First-principles data

transition-state theory on optB88-vdW//r2SCAN+rVV10 predicts that the reaction [C2H3O2]* + CoCp(CO)2 → [C2H3O2]Co(C5H5)(CO)* + CO (CoCp(CO)2 = dicarbonyl(cyclopentadienyl)cobalt) at a full inhibitor layer of acetic acid (bound by AcOH + OH* → C2H3O2* + H2O; 3.4 per nm²), less one molecule per cell, on a-SiO2 (4.1 OH/nm²) (1.45 nm² slab cell, gas phase at 10 Pa) (remark: not checked against measurements; a structure isn't fully relaxed; one patch of a glass that a learned potential made; the slab has a lower form; with estimated vibrations) has an Arrhenius activation energy for product desorption into the gas phase at 250 °C of 0.30 eV and a log10[k_des(product) (s⁻¹)] at 250 °C of 11.9.

transition-state theory on HSE06-D3(BJ)//r2SCAN+rVV10 gives the reaction N-H* + Rh(acac)3 → N-Rh(acac)2* + Hacac (Rh(acac)3 = tris(acetylacetonato)rhodium) on a-Si3N4 with 4.3 NH2/nm² and 4.3 NH/nm² (2.33 nm² slab cell, gas phase at 10 Pa) (remark: not checked against measurements; its edge-sharing tetrahedra may be unusually reactive; one patch of a glass that a learned potential made; the slab has a lower form) an Arrhenius activation energy for product desorption into the gas phase at 250 °C of 1.13 eV and a log10[k_des(product) (s⁻¹)] at 250 °C of 8.5.

transition-state theory on rev-vdW-DF2//r2SCAN+rVV10 predicts that the reaction C8H10N* + H2O → PhNMe2 + OH* at a full inhibitor layer of N,N-dimethylaniline (bound by PhNMe2 → C8H10N* + ½ H2; 2.0 per nm²) on clean W(110) (1.48 nm² slab cell, gas phase at 10 Pa) (remark: r2SCAN+rVV10 missed its lab check on layers' densities and losses) has an Arrhenius activation energy for product desorption into the gas phase at 250 °C of 1.55 eV and a log10[k_des(product) (s⁻¹)] at 250 °C of 5.9.

transition-state theory on HSE06-D3(BJ)//r2SCAN+rVV10 gives the reaction Ru(CO)3(dmbd·H)* + H2 → Ru(CO)2(dmbd·H)(H2)* + CO on amorphous WO3 with 4.1 OH per nm² (a model of tungsten's native oxide), carrying the product of O-H* + Ru(dmbd)(CO)3 → O-Ru(CO)3(dmbd·H)* (1.46 nm² cell, gas at 10 Pa) (remark: not checked against measurements; one patch of a glass that a learned potential made; with estimated vibrations) an Arrhenius activation energy for product desorption into the gas phase at 250 °C of 0.22 eV and a log10[k_des(product) (s⁻¹)] at 250 °C of 11.2.

transition-state theory on rev-vdW-DF2//r2SCAN+rVV10 gives the reaction [C4H9O3P]H* + MoCl5 → [C4H9O3P]MoCl4* + HCl at a full inhibitor layer of butylphosphonic acid (bound by BuPO3H2 → PC4H10O3* + H*; 2.8 per nm²) on wurtzite-structure (B4) CoO(0001) with 5.7 bridging OH per nm², standing in for the native oxide of cobalt (1.40 nm² slab cell, gas phase at 10 Pa) (remark: not checked against measurements; a chelated product may be lower; the separated products may be too high; this method nearly closes the oxide's gap; with estimated vibrations) an Arrhenius activation energy for product desorption into the gas phase at 400 °C of 0.39 eV and a log10[k_des(product) (s⁻¹)] at 400 °C of 12.3.

transition-state theory on r2SCAN+rVV10 predicts that the reaction C2H2N3* + H2 → triazole + H* at a full inhibitor layer of 1,2,4-triazole (bound by triazole → C2H2N3* + ½ H2; 5.4 per nm²) on clean Cu(111) (1.48 nm² slab cell, gas phase at 10 Pa) (remark: this method missed its lab check on layers' densities and losses; with estimated vibrations) has an Arrhenius activation energy for product desorption into the gas phase at 250 °C of 0.55 eV, a log10(A_des / s⁻¹) for the gaseous product at 250 °C of 17.2 and a log10[k_des(product) (s⁻¹)] at 250 °C of 11.9.

transition-state theory on rev-vdW-DF2//r2SCAN+rVV10 predicts that the reaction N-H* + MoF6 → N-MoF5* + HF on TiN(111) with NH adsorbed at full coverage in the would-be N positions of the next layer (0.93 nm² slab cell, gas phase at 10 Pa) (remark: not checked against measurements) has an Arrhenius activation energy for product desorption into the gas phase at 250 °C of 0.44 eV and a log10[k_des(product) (s⁻¹)] at 250 °C of 11.3.

transition-state theory on rev-vdW-DF2//r2SCAN+rVV10 predicts that the reaction O-H* + SiMe3(NMe2) → O-SiMe3* + HNMe2 (SiMe3(NMe2) = (dimethylamino)trimethylsilane) on a-Al2O3 (7.2 OH/nm²) (1.11 nm² slab cell, gas phase at 10 Pa) (remark: not checked against measurements; one patch of a glass that a learned potential made; the slab has a lower form) has an Arrhenius activation energy for product desorption into the gas phase at 250 °C of 0.70 eV and a log10[k_des(product) (s⁻¹)] at 250 °C of 10.5.